Computed values

We ran HSE06 on a defect pair of a substitutional zinc impurity at the gallium site and an arsenic vacancy defect in As1 Ga1 (charge +1, spin 1/2, about Cs symmetry, nucleus: Zn with 3 As at 2.39 Å, part of the defect, 4.26 Å from the atom with the most spin) (remark: this charge is never the stable one; the isotropic part lacks core polarization) and found that its smallest-magnitude principal value of the ⁶⁷Zn hyperfine tensor is 0.08 MHz, its zinc-67 hyperfine interaction along the principal axis of intermediate coupling strength is 0.19 MHz and its largest-magnitude principal value of the ⁶⁷Zn hyperfine tensor is 2.96 MHz.
When a defect pair of a substitutional zinc impurity at the gallium site and a gallium vacancy defect in Ga1 N1 (charge -1, spin 3/2, about C1 symmetry, nucleus: Zn with 4 N at 1.97 to 2.04 Å, part of the defect, 1.97 Å from the atom with the most spin) is calculated with HSE06 (remark: the isotropic part lacks core polarization), the smallest-magnitude principal value of the ⁶⁷Zn hyperfine tensor is -5.91 MHz, the zinc-67 hyperfine interaction along the principal axis of intermediate coupling strength is -6.18 MHz and the largest-magnitude principal value of the ⁶⁷Zn hyperfine tensor is -8.18 MHz.
When a defect pair of a substitutional tantalum impurity at the tin site and a substitutional zinc impurity at the tin site in rutile SnO2 (No. 136) (charge 0, spin 1/2, about Cs symmetry, nucleus: Zn with 5 O at 2.01 to 2.27 Å, part of the defect, 2.27 Å from the atom with the most spin) is calculated with HSE06 (remark: the isotropic part lacks core polarization), the smallest-magnitude principal value of the ⁶⁷Zn hyperfine tensor is -4.69 MHz, the zinc-67 hyperfine interaction along the principal axis of intermediate coupling strength is -5.04 MHz and the largest-magnitude principal value of the ⁶⁷Zn hyperfine tensor is -5.42 MHz.